compound  symmetry  system  functional  remark  result
RhNaS<sub>2</sub>  P-3m1  (11-20)-oriented surface, 9.0 Å film  HSE12s  -  electron affinity χ 4.11 eV
CsCuC2  P42/mmc  neutral C vacancy, 32-atom cell  DFT (LDA)  -  net magnetic moment of the simulation cell (spin only) 2 μB
AlSc<sub>4</sub>Mg<sub>3</sub>  P4/mmm  (110)-oriented surface, 9.9 Å film  DFT-r2SCAN  -  E<sub>surf</sub> 1.25 J/m²
Zn<sub>2</sub>MgO<sub>3</sub>  Amm2  Sn-on-Zn substitution (site 3 of 4), 1 in 8  r2SCAN+rVV10  -  substitutional energy 2.48 eV
fluorite-type PtSn2  Fm-3m  (110) surface, 4.6 Å film  DFT-r2SCAN  -  average nearest-neighbour interatomic distance 2.695 angstrom; z<sub>max</sub> − z<sub>min</sub> of the slab's atomic positions 2.435 angstrom; minimum interatomic distance 2.695 angstrom
NiScLiSi  F-43m  neutral Li-on-Si antisite, 32-atom cell  MS2  -  net magnetic moment of the simulation cell (spin only) 1.074 μB; maximum site-projected spin moment 0.103 μB
Mn  Pm-3n  (111)-oriented surface, 5.4 Å film  SevenNet-l3i5 (machine-learned potential)  -  E<sub>surf</sub> 2.81 J/m²
Al<sub>8</sub>Co<sub>2</sub>Fe  Immm  neutral missing Al atom (11-fold site), 33-atom cell  MVS  not the ground state  D(E) averaged from about 0.4 eV below to about 0.4 eV above E<sub>F</sub> 0.296 states/eV per atom; spin polarisation in the vicinity of the Fermi level -6.61 %; net magnetic moment of the simulation cell (spin only) 4.689 μB; maximum site-projected spin moment 2.460 μB
AlCo<sub>8</sub>  I4/mmm  (001)-oriented surface, 7.0 Å film  r2SCAN+rVV10  -  D(E) averaged from about 0.2 eV below to about 0.2 eV above E<sub>F</sub> 0.698 states/eV per atom; spin polarisation in the vicinity of the Fermi level -47.53 %; maximum site-projected spin moment 1.968 μB
Al<sub>3</sub>Ru<sub>4</sub>B<sub>2</sub>  P4/mmm  neutral C interstitial, 36-atom cell  r2SCAN+D3(BJ)-ATM  -  D(E) averaged from about 0.4 eV below to about 0.4 eV above E<sub>F</sub> 0.258 states/eV per atom
Pd<sub>8</sub>MgCa<sub>3</sub>  Cm  neutral Mg-on-Pd antisite (site 3 of 4), 36-atom cell, from the pure elements  TM  doubtful: it includes the strain energy of another functional's geometry  formation energy -0.16 eV
Y5Nb2O12  C2/m  -  DFT-r2SCAN  -  average distance between Nb and its 6 nearest neighbours 2.018 angstrom
Ru<sub>2</sub>Ta<sub>16</sub>C<sub>9</sub>  R3m  far pair  DFT-HSE06  doubtful: it includes the strain energy of another functional's geometry  pair interaction energy (negative = attractive) 0.062 eV
Al<sub>3</sub>LaGe<sub>2</sub>  P6<sub>3</sub>/mmc  neutral H interstitial, 48-atom cell, from the pure elements  PET-OMat-S (machine-learned potential)  -  formation energy -0.05 eV
ordered Ba<sub>0.5</sub>Ca<sub>0.5</sub>HfO<sub>3</sub>  Imm2  N-on-O substitution (site 2 of 3), 1 in 18  DD-RSH-CAM  -  theoretical occupied-unoccupied gap 3.558 eV; net magnetic moment of the simulation cell (spin only) 1 μB; maximum site-projected spin moment 0.577 μB
Ga<sub>2</sub>Y<sub>2</sub>Se  R-3m  -  rSCAN  doubtful: it includes the strain energy of another functional's geometry  formation enthalpy -1.34 eV/atom